Computed values

* Ag<sub>2</sub>Au<sub>5</sub>Cd [Immm]: MS-PBEl (remark: doubtful: it includes the strain energy of another functional's geometry) enthalpy of mixing ΔH<sub>mix</sub> from the Cmmm end members Au<sub>3</sub>Ag and Cd<sub>3</sub>Ag -62.60 meV/atom